First-principles data

TlMgO6Br (P312) was studied in TASK, where its computed lowest direct bandgap equals 0.609 eV.
ordered Si0.3Ge0.7 (I-4m2) was studied in GGA-PBEsol, where its E_form equals 0.01 eV atom⁻¹.
Within HSE, Ba2VO3H (Immm) (at 12 GPa) is found to have an a of 3.721 Å, a lattice parameter b of 3.913 Å, a cell parameter along the c axis of 12.96 Å, a ρ of 6.592 g cm⁻³, an average nearest-neighbor distance of 2.116 Å and a shortest V–neighbor distance in the first coordination shell of 1.861 Å.
Within MACE-MPA-0 (machine-learned potential), Cu3O2 (R-3m) is found to have a B0 of 32 GPa.
Within PET-MAD-S 1.6 (machine-learned potential), Ge5S2SeTe2 (I4mm) is found to have an E_form of -0.06 eV atom⁻¹.
NaIrS2 (P-3m1) was studied in evGW0@PBEsol, where its computed electronic band gap equals 1.91 eV.
Mg2ZnHgSe4 (Cm) (-2% uniaxial strain along [100]) was studied in HSE, where its a equals 13.69 Å, its lattice parameter b equals 4.218 Å, its cell parameter along the c axis equals 7.310 Å, its ρ equals 5.031 g cm⁻³, its average nearest-neighbor distance equals 2.526 Å and its shortest Se–neighbor distance in the first coordination shell equals 2.456 Å.
Zr6Hf2ON (Fm-3m) (+0.5% strain applied along the [110] axis) was studied in r²SCAN, where its ρ equals 8.260 g cm⁻³, its average nearest-neighbor distance equals 2.451 Å, its shortest N–neighbor distance in the first coordination shell equals 2.253 Å, its distance from N to its farthest first-shell neighbor equals 2.262 Å and its avg. transverse strain εT equals -0.128 %.
Within r²SCAN+D3(BJ), CdBi2S4 (R-3m) (-1.5% uniaxial strain along [1-100]) is found to have an orientationally averaged effective hole mass (harmonic average) of 1.441 m0, an energy relative to the unstrained structure of 1.374 meV atom⁻¹ and a uniaxial stress (tension positive) of -1.185 GPa.
Pb2Bi2O7 (Fd-3m) was studied in MACE-MPA-0 (machine-learned potential), where its lowest optical phonon frequency at Γ (imaginary shown as negative) equals -59.98 cm⁻¹.
Within PET-OMAD-S+D3(BJ) (machine-learned potential), Sb4Se3 (R-3m) (-1.5% (0001) biaxial strain) is found to have an energy relative to the unstrained structure of 1.633 meV atom⁻¹ and a mean in-plane stress (negative in compression) of -0.686 GPa.
C5N4 (R3c) (+2.25% shear strain between [1-100] and [11-20]) was studied in r²SCAN+D3(BJ), where its computed lowest direct bandgap equals 6.122 eV.
Within GGA-PBEsol, WTaN2 (Imm2) is found to have an E_form of -0.82 eV atom⁻¹.
Within PBE0@PBE, GeBi2Sb2Se7 (P3m1) is found to have a computed lowest direct bandgap of 1.012 eV.
Within r²SCAN, W3CrO12 (Cm) (+3% biaxial strain in the (001) plane, other dimensions held) (remark: doubtful) is found to have an energy relative to the unstrained structure of 17.75 meV atom⁻¹.
ZnBa3N2O (P4/mmm) was studied in optB88-vdW, where its average volume per atom equals 22.3 Å3/atom.